Calculated properties

PBEsol on rescaled r2SCAN geometries predicts that N trapped at a vacancy of Al in Ti2AlC (P63/mmc) (remark: not checked against measurements) has a log10 of the vacancy concentration per host atom required to trap 50% of the N at 100 °C of -3.0, a log10 of the vacancy concentration per host atom required to trap 50% of the N at 400 °C of -2.2 and a log10 of the vacancy concentration per host atom required to trap 50% of the N at 800 °C of -1.9.